Calculated properties

Q: What does r2SCAN0 give for SrLiNaGeS₄ in I-4 (remark: doubtful: it includes the strain energy of another functional's geometry)?
A: The ΔH_mix relative to Li₂SrGeS₄ (I-42m) and Na₂SrGeS₄ (I-42m) is -4.846 meV/atom.